Within GFN1-xTB (tight binding), InGa2BN4 (space group Cm) (external pressure of 10 GPa) is found to have a volume of 10.9 Å³ per atom.
BaCaZr2O6 (space group P4/mmm) (on the lattice of BaSrZr2O6) was studied in GGA-PBE, where its calculated band gap equals 3.27 eV.
TiSi5C6 (space group P3m1) was studied in GLLB-SC, where its electron effective mass equals 0.64 electron masses.
PdNiGe2 (space group Pmn21) was studied in r²SCAN (remark: doubtful: it includes the strain energy of another functional's geometry), where its formation energy equals -0.30 eV per atom.